| crystal | space group | system | functional | remark | result |
|---|---|---|---|---|---|
| AlB2-type MgB2 | P6/mmm | - | PBEsol + Boltzmann transport | the same calculation in r2SCAN missed its lab check; the phonons aren't converged | ρph along the a axis at 295 K 5.75 μΩ·cm; electron-phonon resistivity at 295 K along [001] 5.35 μΩ·cm; direction-averaged phonon-limited resistivity at 295 K 5.61 μΩ·cm |
| (001)-oriented polar orthorhombic Hf₀.₅Zr₀.₅O₂ (space group Pca2_1) between short-circuited (110)-oriented tungsten electrodes | - | 8 cation planes thick, ordered alloy, bcc W strained to fit the film, abrupt single-domain model, polarization counted from cubic fluorite, with 1/2 O removed for each outermost cation at its top interface, polarized away from the top interface | LDA on r2SCAN+rVV10 geometries | the same calculation in HSE06 missed its lab check | electron injection barrier at the electrode from which the polarization points away 1.31 eV; electron Schottky barrier height with polarization pointing toward the interface 1.58 eV; hole injection barrier at the electrode from which the polarization points away 2.69 eV; EF − EV at the interface that the polarisation points towards 2.43 eV |
| In-Zn-O in the amorphous phase (In:Zn at. ratio 1:5) | - | hydroxyl's O at interstitial H (charge -1; with two electrons trapped on metals) | r2SCAN ΔSCF | a learned potential made the glass; without the cell's charged background, about 0.2 eV higher per unit of positive charge; most sites may ionize in a larger cell; some sites include a lasting rearrangement of the glass; most sites are probably less stable than at charge +1 | avg. ΔBE(O 1s) (8 sites, vs. mean O BE of the defect-free film) 1.01 eV; O 1s core-level binding energy shift relative to the O average in the defect-free film (minimum over 8 sites) 0.10 eV; O 1s core-level binding energy shift relative to the O average in the defect-free film (maximum over 8 sites) 1.47 eV; O 1s XPS binding energy shift from the oxygen average of the defect-free film, mean of the 3 sites coordinated to 1 In and 2 Zn 1.20 eV; mean O 1s core-level binding-energy shift over the 3 sites bonded to 3 Zn (relative to the O mean in the defect-free film) 1.01 eV |
| am-InGaZnO₄ | - | In atom (neighbours O at 2.15, 2.17, 2.27 and 2.37 Å; nearest metal Zn at 2.95 Å; 2.23 Å from the defect) with the most spin in its sphere at an O vacancy holding one H (charge 0; as H on metal; the missing O was bonded to 2 In, 1 Ga and 1 Zn; nearest metals Ga at 2.1 Å, In at 2.2 Å, Zn at 2.3 Å, In at 2.3 Å and Zn at 3.3 Å) | HSE06 on r2SCAN geometries | not checked against measurements; a learned potential made the glass; the structure isn't a minimum in HSE06; it may ionize in a larger cell; this method's Ga and In couplings were 30 to 70% too small in two measured radicals; the isotropic part lacks core polarization; this form is never the stable one in HSE06 | Fermi contact term for ¹¹⁵In 7071 MHz; A_min(¹¹⁵In) (hyperfine principal value of smallest magnitude) 6989 MHz; intermediate-magnitude principal value of the ¹¹⁵In hyperfine tensor 6991 MHz; principal value of A(¹¹⁵In) with the largest magnitude 7232 MHz |
| bare Cu(111) | - | reaction RuO4 → RuO4* (between the inhibitors) at a full inhibitor layer of aniline (bound by aniline → C6H6N* + ½ H2; 5.4 per nm²), less one molecule per cell,, 1.48 nm² cell | optB88-vdW//r2SCAN+rVV10 | not checked against measurements | ΔE_rxn (separated reactants → adsorbed products) -2.42 eV |
| the gas-phase dissociation ZrCl2(NH2) → ZrCl2 + NH2 | - | - | ωB97M-V//ωB97X-D3(BJ) | not checked against measurements | BDE at 0 K 4.56 eV |
| Sc-substituted polar orthorhombic HfO₂ with Sc on 6.25% of cation sites, having compensating vacancies on 1.56% and uncompensated vacancies on 1.56% of its O sites | - | zero external stress, random alloy modelled by one Hf₃₀Sc₂O₆₂ SQS | HSE | not checked against measurements | lattice parameter a 5.234 Å; unit-cell edge b 5.030 Å; lattice constant c 5.066 Å |
| asymmetric 45.0° grain boundary (4 -4 1)/(-1 -14 10) (Σ99) in fcc Rh | - | - | r2SCAN + Landauer transport | this method missed its lab check | ASR (area-specific resistance) 0.472 fΩ m²; average electron reflection coefficient, incident from the (4 4̄ 1) grain 51.8 %; average electron reflection coefficient, incident from the (1̄ 1̄4 10) grain 52.6 %; G/A (Landauer) 1.107 ×10¹⁵ S/m² |
| the gas-phase reaction TaBr5 + H2O → TaBr4(OH) + HBr | - | - | PBE0-D3(BJ) | - | imaginary frequency of the transition state (absolute value) 495 cm-1; d(O-H) of the breaking bond in the transition state 1.452 Å; d(Ta-Br) of the breaking bond in the transition state 2.992 Å; Br-H distance of the forming bond at the TS 1.545 Å; Ta-O distance of the forming bond at the TS 2.006 Å |
| Mg-Sn co-doped h-BN-like AlN (12.5% Mg, 12.5% Sn of cation sites), constrained to be planar | - | zero external stress, random alloy modelled by one Al₃₆Mg₆Sn₆N₄₈ SQS | r2SCAN+rVV10 | - | ECN of Al 4.4; average bond length of Al 1.951 Å; ECN of Sn 4.7; average bond length of Sn 2.079 Å; ECN of Mg 4.8; average bond length of Mg 2.095 Å |
| gas-phase EI fragmentation CH₂OH + e⁻ → [HOCH]⁺ + H + 2e⁻ | - | parent molecule: hydroxymethyl radical | r2SCAN-D4//ωB97X-D3(BJ) | not checked against measurements | thermochemical onset at 0 K 12.36 eV |
| reaction of Ti(CH₃)Cl₃ with SiH₄ to form Ti(SiH₃)Cl₃ and CH₄ in the gas phase | - | - | ωB97M-V//ωB97X-D3(BJ) | - | Eckart tunneling coefficient of the highest-lying transition state at 100 °C 2.1; Eckart tunneling coefficient of the highest-lying transition state at 200 °C 1.6; Eckart tunneling coefficient of the highest-lying transition state at 300 °C 1.4; Eckart tunneling coefficient of the highest-lying transition state at 400 °C 1.2 |
| P-decorated Σ13(510)/[001] STGB in bcc-Mo | - | interstitially segregated, 3.95 solute atoms per square nanometre | r2SCAN + Landauer transport | this method missed its lab check on pure metals' clean boundaries; may not be converged | additional specific resistance due to the solute 0.321 fΩ m²; ASR (area-specific resistance) 0.909 fΩ m²; mean reflection coefficient for electrons 52.9 %; G/A (Landauer) 0.5819 ×10¹⁵ S/m² |
| an O vacancy near the interface of amorphous ZrO2 on amorphous Al2O3 | - | 0.1 Å into the amorphous Al2O3 from interface 1, at a site bonded to 1 Al + 2 Zr, Fermi level at the VBM of amorphous ZrO2, against O2 molecules | HSE | one site in one model; not checked against measurements | E_form(q = -1) 10.91 eV; E_form(q = -2) 16.00 eV |
| gas-phase reaction ScCp2(OtBu) → ScCp2 + OtBu | - | - | a collision-limit estimate on r2SCAN-D4//PBE0-D3(BJ) | not checked against measurements | log10 of an upper bound on the high-pressure rate constant in s⁻¹ at 200 °C -27.8; log10 of an upper bound on the high-pressure rate constant in s⁻¹ at 300 °C -19.5; log10 of an upper bound on the high-pressure rate constant in s⁻¹ at 400 °C -13.6 |
| isolated neutral Sc–Bi atom pair | - | zero of energy at infinitely separated atoms, lowest electronic state obtained | scalar-relativistic MP2 | not checked against measurements | interatomic potential at 0.45 Å 3225.8 eV; interatomic potential at 0.5 Å 2359.7 eV; interatomic potential at 0.6 Å 1333.0 eV; interatomic potential at 0.7 Å 778.2 eV; interatomic potential at 0.8 Å 476.4 eV; interatomic potential at 0.9 Å 304.7 eV |
| reaction CH* → C* + H* on Si-terminated IrSi(011) (axes b < a < c) | - | - | optB88-vdW//rev-vdW-DF2 | the same calculation in rev-vdW-DF2 missed its lab check; the surface itself rearranges | reaction barrier measured from the adsorbed reactant 1.49 eV |
| elementary step TiHN* → TiH* + N* over the TiN(100) facet terminated by both nitrogen and titanium | - | - | RPBE//rev-vdW-DF2 | the saddle has no imaginary mode on a rigid slab | reaction barrier measured from the adsorbed reactant 3.33 eV |
| Ti-alloyed polar Pca2₁ Hf₀.₅Zr₀.₅O₂ with Ti on 9.38% of cation sites | - | zero external stress, random alloy modelled by one Zr₁₅Hf₁₄Ti₃O₆₄ SQS | r2SCAN+rVV10 | - | mean Born effective charge on Ti atoms 5.29 e; mean Born effective charge on Hf atoms 5.30 e; mean Born effective charge on Zr atoms 5.36 e; mean Born effective charge on O atoms -2.66 e |
| aqueous-phase rupture of the Si–O linkage in Si(OSiH₃)(OH)₂-OSiH₃, a cluster mimicking SiO₂, by a pair of HF molecules | - | 3 additional explicit water molecules, 1 M preassociated etchant, associative pathway | PBE0-D3(BJ)/SMD//B3LYP-D4 | this method missed its lab check; the change with temperature is unreliable | log10(k_Eyring/s⁻¹) per bond at 80 °C with 1 mol/L pre-associated etchant 1.4 |
| CH3CHCH2 adsorbed on Al/Sc-terminated Al3Sc(111) | - | - | detailed balance with unit sticking on rev-vdW-DF2 | this method missed its lab check on binding energies | desorption rate constant at 200 °C, log10(k/s⁻¹) 8.8; desorption rate constant at 300 °C, log10(k/s⁻¹) 10.3; desorption rate constant at 400 °C, log10(k/s⁻¹) 11.3 |
| amorphous indium gallium zinc oxide with an atomic ratio of In:Ga:Zn = 1:3:6 | - | Zn atom (bonded to 4 O at 1.93 to 2.07 Å), melt-quench model no. 4, without defects | r²SCAN | such values missed their lab check; a learned potential made the glass | nuclear quadrupole coupling constant C_Q of ⁶⁷Zn 16.0 MHz; EFG asymmetry parameter η 0.45 |
| D0a Ni₃Nb | - | r2SCAN-optimized geometry with lattice parameters a < c < b | GGA-PBEsol | - | specific Sharvin conductance, (001) plane 0.377 ×10¹⁵ S/m²; specific Sharvin conductance, (100) plane 0.620 ×10¹⁵ S/m²; specific Sharvin conductance, (010) plane 0.671 ×10¹⁵ S/m²; specific Sharvin conductance, (110) plane 0.616 ×10¹⁵ S/m²; specific Sharvin conductance, (101) plane 0.550 ×10¹⁵ S/m²; specific Sharvin conductance, (011) plane 0.547 ×10¹⁵ S/m² |
| inward diffusion of H at the Al-terminated Al3Ti(110) surface | - | 1.4 H atoms/nm², from its most stable site on the surface to that up to 2.15 Å deep, no tunneling | rev-vdW-DF2 + harmonic transition-state theory | not checked against measurements | log₁₀[k(200 °C)/s⁻¹] 7.6; log₁₀[k(300 °C)/s⁻¹] 8.6; log₁₀[k(400 °C)/s⁻¹] 9.3 |